{"formula": "vacuum-separated Hf0.5Zr0.5O2 (111) slab containing 6 cation planes and constructed from the non-centrosymmetric orthorhombic structure (space group Pca2_1)", "case": "polar c axis, alternating Hf and Zr planes, 1×2 supercell, 2 OH⁻ adsorbed on the positive surface and 2 H⁺ on the negative surface per 91 Å² cell", "xc": "r²SCAN+rVV10", "remark": "not checked against measurements", "average M–OH distance for OH bridging 2 metal centers on the P+ side [Å]": 2.27, "mean net charge from Bader analysis of OH with 2 cation neighbours on the polarisation's positive face [e]": -0.69}
{"formula": "vacuum-separated HfO2 (111) slab containing 5 cation planes and constructed from the non-centrosymmetric orthorhombic structure (space group Pca2_1)", "case": "polar axis [001], coverage of 3 H2O per 45 Å² on each face, with 1 H⁺ per 45 Å² shifted from the positive face to the negative face", "xc": "r²SCAN+rVV10", "remark": "not checked against measurements", "average M–OH distance for OH bridging 2 metal centers on the P+ side [Å]": 2.14, "mean net charge from Bader analysis of OH with 2 cation neighbours on the polarisation's positive face [e]": -0.69, "average cation–H2O bond length for 1-fold coordinated H2O on the positive polar surface [Å]": 2.26, "mean Bader charge of H2O ligands bound to 1 cation on the face at the positive end of the polarization [e]": 0.00}
{"formula": "m-ZrO2 (100) slab in vacuum (P21/c, 6 cation layers)", "case": "1 HF adsorbed on each surface per 28 Å² cell", "xc": "r²SCAN+rVV10", "remark": "not checked against measurements", "mean surface M–(μ_2-OH) distance [Å]": 2.12, "⟨q_Bader⟩ of μ_2-OH at the surface [e]": -0.65}